Simulation summary

1. a single Ru adatom at an A step (with a square microfacet) of Os(0001): PBEsol (remark: the same calculation in r2SCAN+rVV10 missed its lab check on barriers) migration barrier on the upper terrace, by hopping 0.780 eV, edge-diffusion activation barrier at the lower step edge (hop mechanism) 1.505 eV, barrier for adatom descent by rolling over the step edge, from the upper-edge site 1.020 eV, ESB for a descending hop (descent transition state relative to terrace transition state) 0.033 eV, energy barrier for an adatom at the upper step edge to descend by exchange with a step-edge atom 1.192 eV, Ehrlich–Schwöbel barrier via atomic exchange (saddle-point energy at the step minus that on the terrace) 0.205 eV
2. a single Rh adatom at a close-packed step of Pt(100): RPBE (remark: the same calculation in r2SCAN+rVV10 missed its lab check on barriers; functionals disagree on its spin) migration barrier on the upper terrace, by hopping 1.003 eV, edge-diffusion activation barrier at the lower step edge (hop mechanism) 0.695 eV, barrier for adatom descent by rolling over the step edge, from the upper-edge site 1.137 eV, ESB for a descending hop (descent transition state relative to terrace transition state) 0.109 eV, energy barrier for an adatom at the upper step edge to descend by exchange with a step-edge atom 0.758 eV, Ehrlich–Schwöbel barrier via atomic exchange (saddle-point energy at the step minus that on the terrace) -0.271 eV